compound; case; functional; remark; N↑ − N↓ in the atom's Voronoi cell [electrons]; d-projected spin magnetization within the atom's PAW sphere [electrons]
monoclinic hafnium dioxide; nearest-neighbor N_{O}–Li_{i} pair, charge +1, spin 1/2, on the O site with 3 Hf at a mean 2.08 Å, about C1 symmetry, nucleus: Hf with 6 O at 2.05 to 2.24 Å and 1 N at 2.14 Å, 2.14 Å from the atom with the most spin; HSE06; this charge is never the stable one; 0.004; -0.001